Simulation summary

compound	symmetry	functional	ΔH_f [eV atom⁻¹]
Cd2GeO4	Cmcm	r²SCAN+rVV10	-1.58
ScTcSi	Pnma	r2SCAN meta-GGA	-0.78
Cs2Pd3Hg4Pb	R-3m	r2SCAN meta-GGA	-0.28
PdAu5Cd	Cm	r2SCAN meta-GGA	-0.15